First-principles data

Crystal, Space group, Case, Functional, Remark, Core-level Mo 3d binding-energy shift (relative to the perfect crystal) [eV], Initial-state part of the Mo 3d shift (relative to the perfect crystal) [eV], Final-state (screening) part of the Mo 3d shift (relative to the perfect crystal) [eV]
molybdenite (MoS2), P63/mmc, "S vacancy, 2H polytype, at the measured lattice, charge 0, atom: Mo with 5 S at 2.36 to 2.39 Å, 2.4 Å from the defect", r2SCAN ΔSCF, "such values missed their lab check, which had only other elements", -0.13, -0.04, -0.09